DFT results

DFT (r2SCAN) gives tetragonal Ni2LuSi2 (space group I4/mmm) (remark: not checked against measurements) a ρλ along the a axis at constant λ of 11.5 ×10⁻¹⁶ Ω m², a ρ₀λ product along c (constant mean free path approximation) of 7.39 ×10⁻¹⁶ Ω m² and a directionally averaged resistivity–mean free path product, constant-λ approximation of 9.70 ×10⁻¹⁶ Ω m².
DD-r2SCAN predicts that Os_C in cubic carbon (space group Fd-3m) (lowest-energy configuration for each charge state) has a lowest of the three principal elastic dipole components, charge -1, Fermi level pinned to the VBM (positive = lattice dilation) of 40.5 eV, a P2 (principal elastic dipole components ordered P1 ≤ P2 ≤ P3, positive = expansive), q = -1, EF = E_VBM of 40.5 eV and a largest principal elastic dipole component, q = -1, Fermi level referenced to and set at the VBM (positive sign for lattice dilation) of 46.5 eV.
optB88-vdW//rev-vdW-DF2 gives the reaction Sc(C2H5)Cl2* → ScCl2* + C2H5* on Al/Sc-terminated Al3Sc(111) (remark: this method puts whole depositions too far uphill) a reaction energy at infinite separation of the adsorbed species of 0.13 eV.
rev-vdW-DF2 predicts that AlH2(N(CH3)3) adsorbed on the Ru(0001) surface (remark: this method missed its lab check) has a formation energy w.r.t. Al(s) + CH4(g) + NH3(g) + H2(g) of -0.96 eV.
DFT (r2SCAN) predicts that a Zn atom (bonded to 4 O at 1.90 to 1.98 Å) in amorphous In-Ga-Zn oxide (In:Ga:Zn = 1:4:1) (defect-free, quenched sample 2) (remark: such values missed their lab check; a learned potential made the glass) has an electric quadrupole interaction constant C_Q(⁶⁷Zn) of 14.4 MHz and an electric-field-gradient (EFG) asymmetry η of 0.88.
DFT-LDA predicts that P42/nmc-phase Hf0.5Zr0.5O2 whose cation sites are 3.12% Sr and whose O sites are 1.56% vacant, the vacancies compensating the dopant (εxx = εyy = -2% referred to the polar phase's (001) plane, this phase's own lowest-energy orientation, one SQS realization, Zr16Hf15SrO63) (remark: the same calculation in r2SCAN+rVV10 missed its lab check; linear only in small fields) has an orientationally averaged static dielectric constant, clamped cell of 46.0, a static εr normal to the film (constant strain, C4 axis along the film normal) of 21.6, a lowest principal static dielectric constant at constant strain of 21.5, an intermediate principal static dielectric constant (strain-clamped) of 47.5 and a highest principal static k value at fixed strain of 68.9.
HSE06 (relaxed in HSE06) predicts that the chlorine-on-oxygen substitutional defect in amorphous indium-gallium-zinc oxide (In:Ga:Zn molar ratio of 2:1:2) (O site originally coordinated by Zn (2.01 Å) and three In (2.08, 2.19 and 2.24 Å)) (remark: a learned potential made the glass; not checked against measurements; one site in one model) has an incorporation energy of ½Cl2 into the O vacancy (initial charge 0, final charge +1, Fermi energy at the CBM, negative if exothermic) of -1.27 eV and an incorporation energy of ½Cl2 into the O vacancy (initial charge +2, final charge +1, Fermi energy at the CBM, negative if exothermic) of -2.63 eV.
hybrid DFT (HSE06) predicts that Al on Zr's site in a stack of monoclinic ZrO2(010) between TiN(001) electrodes with 5.5 more O per nm² (interface 1, m-ZrO2 side, 5.9 Å from the electrode's surface plane, site bonded to 7 O, 9.2×10¹³ /cm²) (remark: one site in one model; a hybrid's energy for a metal is a doubtful reference; not checked against measurements) has a defect formation energy, Fermi level at that of the electrode, fcc Al and hcp Zr references of 2.35 eV.
PBE0-D3(BJ)//ωB97X-D3(BJ) gives the gas-phase dissociative ionization e⁻ + MoCl2(PMe3)2 → MoCl(PMe3)2 + Cl⁺ + 2 e⁻ (remark: not checked against measurements; a ground state's spin is unsure) a 0 K thermochemical threshold energy of 17.59 eV.
DFT (r2SCAN) predicts that the H_i–Sn_Si pair in alpha-quartz silica (space group P3221) (charge +1, C1 symmetry, local vibrational mode: the 2nd highest of 2, a bend or wag of H across its bond to O) (remark: may lie within the host's longitudinal optical band) has a harmonic vibrational wavenumber of 1244 cm^-1.
HSE06-D3(BJ)//r2SCAN+rVV10 gives the reaction Hf* + 4 F* + PMe3(g) → HfF4(PMe3)(g) at the added Hf atom (originally bonded to 6 F) on HfF4(100) plus one HfF4 unit (1.52 nm² supercell) (remark: not checked against measurements) an overall ΔE per removed atom of 0.72 eV.
r2SCAN with HSE06 band edges gives Pt_Si in α-silicon nitride (space group P31c) (substitutional on Wyckoff letter c (multiplicity 6), nitrogen coordination number 4, mean neighbour distance 1.74 Å) (remark: spin-orbit coupling matters here, and is left out; less sure for a partly filled d or f shell; an unsure finite-size correction; the host's gap may be too narrow) an ε(3−/2−) − Ev of 4.27 eV, an Ec − ε(3−/2−) of 1.86 eV, an ε(4−/3−) − Ev of 4.61 eV and an Ec − ε(4−/3−) of 1.52 eV.
RPBE on rescaled rev-vdW-DF2 geometries gives Ru_Ta in TaSi2(10-12) (Si-terminated, site depth 0.8 Å) (remark: the same calculation in rev-vdW-DF2 missed its lab check on pure metals) a substitutional energy of Ru at the Ta site (μ_Ru and μ_Ta from the pure solids) of -0.27 eV and a seg. energy (ref. like site at depth 4.2 Å, negative favors this site) of -0.91 eV.
optB86b-vdW on r2SCAN geometries gives vacancy-mediated zinc diffusion in tetragonal AlTiN2 (space group I41/amd) (ordered compound, not a random alloy, X_N–V_N pair (X = migrating atom)) (remark: not checked against measurements) a solute–vacancy binding energy (positive = attractive) of 0.83 eV.
r2SCAN+rVV10 predicts that the etch step (*Ge)2(*SiH)GeH + H2O(g) → (*Ge)2GeH(OH) + *SiH2 (H2O breaking the Ge-Si dimer bond) on Si0.5Ge0.5(100) (2×1) reconstruction with one H on each atom of the dimers (1.22 nm² supercell) (remark: this method missed its lab check on barriers; one random arrangement of the alloy) has a barrier height measured from the adsorbed state of 1.54 eV, a transition-state energy vs. reactants at infinite separation of 1.29 eV, a reverse activation barrier, Ea,rev of 1.39 eV and a highest overall barrier between any state and a later state on the energy profile of 1.54 eV.
HSE06 on r2SCAN geometries predicts that Sn substituting for Ge at an undissociated screw dislocation in cubic germanium (space group Fd-3m) (Burgers vector 1/2⟨110⟩, line along ⟨110⟩, core structure: glide set, reconstructed with a double period, one defect per 16.1 Å of line) (remark: the same calculation in r2SCAN missed its lab check in Si; an electronic state is unsure) has a segregation energy to the dislocation with EF at VBM + 0.17 eV, sign chosen so that positive means attraction of 0.21 eV and a segregation energy to the dislocation with EF at VBM + 0.42 eV, sign chosen so that positive means attraction of 0.21 eV.